Calculated properties

Within ωB97X-D3(BJ), the transition state of the gas-phase ligand exchange GaF3 + SiH(CH3)3 → GaHF2 + SiF(CH3)3 (singlet path) is found to have an absolute value of the imaginary frequency of 214 cm⁻¹, a Ga–Si bond length (additional bond between the reactants) of 2.85 Å, a MBO of the extra Ga–Si bond between the two reactants of 0.17 and a total Hirshfeld charge of the reactant 1 fragment of -0.20 e.

The $\mathrm{Al_{Si}}$ defect in cubic Ni$_3$Si in Pm-3m was studied in r²SCAN (remark: not checked against measurements), where its heat of solution of aluminum (references: bulk Al and bulk Si) equals 0.05 eV.

the NHNH adsorbate on Rh(100) was studied in RPBE//rev-vdW-DF2 (remark: the same calculation in rev-vdW-DF2 missed its lab check on binding energies), where its ΔG$_{ads}$ (harmonic approximation, 200 °C, 10 Pa) equals -0.75 eV, its ΔG$_{ads}$ (harmonic approximation, 300 °C, 10 Pa) equals -0.48 eV and its ΔG$_{ads}$ (harmonic approximation, 400 °C, 10 Pa) equals -0.21 eV.

Within rev-vdW-DF2, SiHI2 adsorbed on Ru/Si-terminated CsCl-type RuSi(110) precovered with 6.2 CO per nm² (surface cell area 0.97 nm²) (remark: this method missed its lab check on clean surfaces) is found to have a ΔE$_{form}$ with HI, SiH$_4$ and H$_2$ gases as the energy reference of -2.69 eV and a change in E$_{ads}$ with respect to the pristine surface (positive = less strongly bound) of 0.81 eV.

A Ga atom (bonded to 4 O; 3.85 Å from the defect) at an O vacancy holding one H (charge -1; as H on metal; the missing O was bonded to 2 Ga and 1 Zn; nearest metals Ga at 1.6 Å, Zn at 1.8 Å, Ga at 3.1 Å, Zn at 3.4 Å and Ga at 3.5 Å) in amorphous Ga-Zn mixed oxide with a molar Ga-to-Zn ratio of 2:1 was studied in HSE06 on r²SCAN geometries (remark: such values missed their lab check; a learned potential made the glass; metals trap two of the electrons), where its ⁷¹Ga quadrupole coupling constant (C_Q) equals -18.0 MHz.

gaseous HfClBr3 (name: tribromochlorohafnium) was studied in G0W0@ωB97X-D3(BJ)//ωB97X-D3(BJ) (remark: not checked against measurements), where its negative of the energy of occupied level 7 relative to vacuum, counted from the highest, degenerate levels grouped equals 24.0 eV and its negative of the energy of occupied level 8 relative to vacuum, counted from the highest, degenerate levels grouped equals 25.0 eV.

One impact of a neutral 50 eV Ar atom on uncovered MgO(100) substrate (incident along the normal, aimed at a point 0.1 Å from the middle of the widest gap between the top atoms, on a line that passes 1.40 Å from O at the top and 1.45 Å from Mg at the top, slab at 0 K) was studied in r²SCAN molecular dynamics (remark: not checked against measurements; one trajectory, not a mean), where its relaxed depth of the remaining Ar relative to the host's highest atom, positive below equals -0.4 Å, its distance from the Ar that stays to the nearest Mg atom (after relaxing) equals 2.39 Å, its number of the slab's bonds left broken between the atoms that remain, after relaxing equals 6 and its number of new slab bonds among the atoms that stay, after relaxing equals 0.00.

the aqueous equilibrium [Mg(H2O)6]²⁺ + Br⁻ ⇌ [MgBr(H2O)5]⁺ + H2O was studied in r²SCAN-D4/SMD//B3LYP-D4 with 12 explicit outer waters (remark: the same calculation in ωB97M-V/SMD missed its lab check; the method's mean absolute error on like measurements is 2.9 log units), where its log₁₀ K$_{bind}$ (25 °C) equals -3.5.